Simulation summary

When Bi3AsSb4Se6Te6 (Pm) is calculated with PBE+D3(BJ), the volume is 29.0 Å³/atom. When AgAl5 intermetallic (P2/m) is calculated with LDA (remark: without LO-TO splitting), the highest zone-center phonon is 316 cm-1. When the (010) surface of TiMoCo intermetallic (Ima2) (5.8 Å film) is calculated with LDA (remark: doubtful: it includes the strain energy of another functional's geometry), the surface energy is 3.27 J/m2. We ran LDA on a two-dimensional crystal of yttrium scandium chloride YScCl6 (R3) (2 layers) (remark: doubtful: the reference from which the result counts may be unsound) and found that its ionization potential is 8.38 eV.